We ran rev-vdW-DF2 on solid RhF6 (molecular crystal, space group Pnma, 4 formula units per primitive cell, hypothetical packing copied from the Ir analogue) and found that its mean bond length ⟨d(Rh–F)⟩ is 1.852 angstrom, its shortest intermolecular F···F distance is 2.93 angstrom and its smallest intermolecular Rh–F separation is 3.61 angstrom.